DFT results

compound & space group & system & theory & remark & result & experiment \\
\hline
AgCd2GaS4 & Pmn21 & - & r²SCAN & - & thermal expansion coefficient along the a axis at 300 K 11.5 ppm/°C; α$_{b}$ (300 K) 3.8 ppm/°C; linear thermal expansion coefficient along the c axis at 300 K 5.0 ppm/°C & - \\
RbMnZrF7 & Cmcm & - & r2SCAN+U & - & energy above the hull (EAH) 0.0 meV atom⁻¹; crystallographic density D$_{x}$ 3.99 g/cm^3 & - \\
orthorhombic thallium tetrafluoroberyllate (Tl$_{2}$BeF$_{4}$) & Pnma & - & r²SCAN & - & constant-volume specific heat (Cv, 298 K) 0.296 kJ/(kg K) & - \\
tetragonal strontium calcium titanium oxide (SrCa$_{2}$Ti$_{2}$O$_{7}$) & I4/mmm & - & r²SCAN & - & theoretical direct band gap 2.66 eV & - \\
orthorhombic strontium tantalum nitride (Sr$_{2}$TaN$_{3}$) & Cmc2$_{1}$ & - & r²SCAN & signs depend on the cell's orientation & linear electrooptic coefficient r33 (ionic term) 1.20 pm/V; linear electrooptic coefficient r23 (ionic term) -0.73 pm/V; linear electrooptic coefficient r42 (ionic term) -0.66 pm/V; linear electrooptic coefficient r13 (ionic term) -0.71 pm/V; linear electrooptic coefficient r51 (ionic term) -0.27 pm/V & - \\
Ba4HfTi3O12 & I4mm & - & HSE06 & - & optical dielectric constant 4.82; refractive index (RI) 2.20; birefringence 0.055; optical reflectivity at photon energies below E$_{g}$ 0.140; electronic polarizability volume 35.6 Å³ per formula unit & - \\
monoclinic strontium scandium oxide (Sr$_{2}$Sc$_{2}$O$_{5}$) & C2/m & - & r²SCAN & has imaginary modes & most imaginary phonon frequency -33 cm^-1; high-frequency edge of the phonon DOS 717 cm^-1; highest zone-center longitudinal optical phonon frequency 717 cm^-1 & - \\
hexagonal tungstic oxide & P6$_{3}$/mcm & - & HSE06 & - & optical dielectric constant 4.61; refractive index (RI) 2.15; birefringence 0.232; optical reflectivity at photon energies below E$_{g}$ 0.133; electronic polarizability volume 7.83 Å³ per formula unit & WO3 (P21/c): electronic permittivity = 5 (300 K), refractive index = 2.5 (single crystal, 298 K, mean of principal indices, modified Chaulnes method), size of the birefringence = 0.42 (single crystal, 298 K, maximum birefringence, modified Chaulnes method) \\
Sr6YRh(BO3)6 & R-3 & holes & r2SCAN + SOC & The holes are so heavy that they may hop rather than move in bands, which the calculation assumes & Seebeck coefficient S at T = 600 K and doping concentration 1e+18 cm⁻³ 760 uV/K; Seebeck coefficient S at T = 600 K and doping concentration 1e+19 cm⁻³ 561 uV/K; Seebeck coefficient S at T = 600 K and doping concentration 1e+20 cm⁻³ 362 uV/K; Seebeck coefficient S at T = 600 K and doping concentration 1e+21 cm⁻³ 155 uV/K & - \\
orthorhombic potassium thallium bromide (KTlBr$_{4}$) & Pnna & - & r2SCAN+rVV10 & - & F$_{vib}$ including zero-point energy at 50 K 14 meV atom⁻¹; F$_{vib}$ including zero-point energy at 100 K 3 meV atom⁻¹; F$_{vib}$ including zero-point energy at 200 K -33 meV atom⁻¹; F$_{vib}$ including zero-point energy at 298 K -81 meV atom⁻¹; F$_{vib}$ including zero-point energy at 600 K -273 meV atom⁻¹; F$_{vib}$ including zero-point energy at 1000 K -588 meV atom⁻¹ & - \\
trigonal barium gallium hafnium oxide (Ba$_{3}$Ga$_{2}$HfO$_{8}$) & P-3m1 & valence-band holes & r2SCAN + SOC & The holes are so heavy that they may hop rather than move in bands, which the calculation assumes & Seebeck coefficient S at T = 900 K and doping concentration 1e+18 cm⁻³ 826 uV/K; Seebeck coefficient S at T = 900 K and doping concentration 1e+19 cm⁻³ 628 uV/K; Seebeck coefficient S at T = 900 K and doping concentration 1e+20 cm⁻³ 430 uV/K; Seebeck coefficient S at T = 900 K and doping concentration 1e+21 cm⁻³ 232 uV/K & - \\
rhombohedral cesium lutetium chloride (Cs$_{3}$Lu$_{2}$Cl$_{9}$) & R-3c & - & r2SCAN+rVV10 & - & one-dimensional r.m.s. amplitude of vibration of cesium atoms at 0 K 0.051 angstrom; one-dimensional r.m.s. amplitude of vibration of lutetium atoms at 0 K 0.039 angstrom; one-dimensional r.m.s. amplitude of vibration of chlorine atoms at 0 K 0.064 angstrom & - \\